We ran r2SCAN on HSE06 geometries on a vanadium-on-Si substitution in β-Si₃N₄ (charge 0, spin 1/2, about Cs symmetry, nucleus: Si with 4 N at 1.71 to 1.74 Å, 3.01 Å from the atom with the most spin) (remark: the isotropic part lacks core polarization) and found that its isotropic ²⁹Si hyperfine coupling a is -29.4 MHz and its axial ²⁹Si hyperfine coupling b (A∥ = a + 2b) is -1.66 MHz.

We ran G₀W₀@r2SCAN + r2SCAN relaxation energies on a Nᵢ center in inverse spinel Zn₂SnO₄ (P4₁22) (remark: a lower state may be missing; a charge may not be stable; the host's gap may be too narrow; not converged with the cell's size; not checked against measurements) and found that its transition level above valence band (0/-1) is 3.40 eV.